Crystal & Symmetry & System & Theory & Result \\
\hline
Hf$_2$N (dihafnium nitride) & P4$_2$/mnm & +3.6% biaxial strain parallel to (001) & SevenNet-l3i5 (machine-learned potential) & E$_{strain}$ 32.94 meV per atom; average in-plane stress (tensile positive) 9.014 GPa \\
MoWS$_2$Te$_2$ & P$\bar{6}$m2 & -1.5% biaxial strain parallel to (0001) & MACE-MPA-0+D3(BJ) (machine-learned potential) & E$_{strain}$ 5.067 meV per atom; average in-plane stress (tensile positive) -2.686 GPa \\
In$_2$AlAs$_2$Sb & P3m1 & - & PET-OMat-S (machine-learned potential) & V/N 29.6 Å³ per atom \\
SnO & - & sheet & PET-OMAD-S (machine-learned potential) & lowest zone-centre optic mode frequency (negative when imaginary) 109.2 cm-1 \\
Ba$_2$RuTaO$_6$ & P4/mmm & - & DFT-LDA & heat of formation -2.82 eV per atom \\
hexagonal gallium nitride & - & +1% biaxial strain parallel to (0001) & PET-OMAD-S (machine-learned potential) & E$_{strain}$ 2.903 meV per atom; average in-plane stress (tensile positive) 3.985 GPa \\
BiRuO$_3$ & R3m & - & MACE-MPA-0 (machine-learned potential) & lowest zone-centre optic mode frequency (negative when imaginary) 80.36 cm-1 \\
KLaZr$_2$O$_6$ & I$\bar{4}$2m & at 3 gigapascals & HSE06 hybrid DFT & calculated energy gap 5.52 eV \\
luzonite-type In$_{0.25}$Ga$_{0.75}$N & - & - & DFT-LDA & V/N 12.0 Å³ per atom \\
NbMoC$_2$ & Pmm2 & -0.5% biaxial strain parallel to (001) & SCAN & V/N 10.9 Å³ per atom \\
K3TaNb2O9 & Cm & +1% biaxial strain in the (001) plane & DFT (PBE) & average electron effective mass 0.49 m0 \\
SnSi3O8 & Cmmm & - & HSE06@PBE & calculated energy gap 5.50 eV \\